[r2SCAN+rVV10] Ca-substituted m-phase Hf0.5Zr0.5O2 (P21/c) with a Ca cation fraction of 3.12% and a compensating O-vacancy fraction of 1.56%, epitaxially strained to the (001) plane of the polar phase at 0% biaxial strain, in its own lowest-energy orientation, single Zr16Hf15CaO63 SQS (remark: not checked against measurements): calculated bandgap (counting any defect levels) = 4.21 eV
[ωB97M-V/SMD//B3LYP-D4] the aqueous cleavage of the Si-C bond of Si(CH2SiH3)2(OH)-CH2SiH3 (a cluster model of SiC or SiCO) by OH⁻, 3 further explicit waters, etchant at 1 mol/L, associative path (remark: this method missed its lab check; the change with temperature is unreliable): activation free energy at 80 °C (largest rise from the reactants or any earlier minimum) = 126.0 kJ mol⁻¹, lg(k/s⁻¹) per bond from Eyring theory at 80 °C and c(etchant) = 1 mol/L = -5.8